DFT results

Q: What does r2SCAN+U+rVV10 give for vivianite-type Ni3(PO4)2·8H2O?
A: The bulk modulus K is 58 GPa.

Task: estimate the r²SCAN result for Sr3PdZn3 [C2/m].
Answer: Bader partial charge averaged over Sr sites 1.26 e, Bader partial charge averaged over Pd sites -1.26 e and Bader partial charge averaged over Zn sites -0.84 e

Q: What does r²SCAN give for Ca3CuSn3 [C2/m, monoclinic]?
A: The C46 is 1.6 GPa.

Q: What does r²SCAN give for Ni6RhPt5 [Immm]?
A: The m(Rh) is 0.93 μB.

Q: What does r²SCAN give for Ca3Ni6Si2 [Im-3m]?
A: The C11 is 167 GPa, the C12 is 74.8 GPa and the C44 is 70.8 GPa.

Q: What does r2SCAN+U give for CeAc(BO3)2 [C2/c]?
A: The electron m* at 5° relative to the c axis is 10 m_0, the electron eff. mass (5° off the (100) normal) is 29 m_0 and the electron m* (∥ b) is 34 m_0.

Q: What does r²SCAN give for YZn2Ga3 [P-1, triclinic]?
A: The number of electrons in occupied 4p states per Ga atom is 2.6 and the centroid of the occupied Ga 4p PDOS (EF = 0) is -3.33 eV.

Task: estimate the r²SCAN result for TiCrMn [Imma, orthorhombic].
Answer: C11 263 GPa, C12 65.9 GPa, C13 120 GPa, C22 280 GPa, C23 59.3 GPa and C33 234 GPa

Q: What does r²SCAN give for BaHgP2O7 [P-1, triclinic]?
A: The me* (DOS) is 0.73 m_0, the NC (300 K) is 1.6e+19 cm⁻³, the energy separation between the two lowest conduction bands is 1.03 eV, the effective mass of holes is 2.6 m_0, the hole density-of-states effective mass is 7.3 m_0 and the effective DOS Nv (T = 300 K) is 5e+20 cm⁻³.

Task: estimate the r²SCAN result for Ce3Nd4PmN8 [R-3m, rhombohedral].
Answer: plasma energy 2.19 eV, square root of the mean-square Fermi velocity 2.80 ×10⁵ m/s, ρ0 × λ 34.8 ×10⁻¹⁶ Ω m², lowest plasma frequency ωp 2.00 eV, maximum Drude plasma frequency 2.27 eV and resistivity × MFP along the best axis 32.1 ×10⁻¹⁶ Ω m²

Q: What does r2SCAN+U give for CaZnV2O6 [P-1, triclinic]?
A: The E above hull is 98 meV/atom and the calculated density is 3.76 g cm⁻³.

Task: estimate the r2SCAN+rVV10 result for Sr2Sn(Se4)(OH)6·6H2O [P-1, triclinic].
Answer: bulk modulus divided by modulus of rigidity 2.47, longitudinal elastic wave velocity (vl) 3.99 km s⁻¹, transverse wave speed cT 2.05 km s⁻¹, average speed of sound 2.29 km s⁻¹, TD 306 K and minimum lattice thermal conductivity 0.91 W m⁻¹ K⁻¹

Q: What does r²SCAN give for TiAl14 [P42/mnm]?
A: The (ρλ)_max (worst transport axis) is 18.4 ×10⁻¹⁶ Ω m².

Q: What does r²SCAN give for Nb4MnRh5 [P4/mmm]?
A: The Bader partial charge averaged over Nb sites is 1.05 e, the Bader partial charge averaged over Mn sites is 0.76 e and the Bader partial charge averaged over Rh sites is -1.00 e.

Task: estimate the r2SCAN+rVV10 result for K3GdAt6 [C2, monoclinic].
Answer: energy separation between the spin-up and spin-down valence band maxima 0.07 eV and opposite-spin CBM relative to the overall CBM 0.84 eV

Task: estimate the r2SCAN+rVV10 result for Na3Pm2AcS6 [C2/m, monoclinic].
Answer: cell volume per atom 24.8 Å³ per atom